HISS run on monoclinic Ca2AlNbO6(010) [P2_1/c, monoclinic], 8.1 Å film finished: computed band gap E_g = 5.0 eV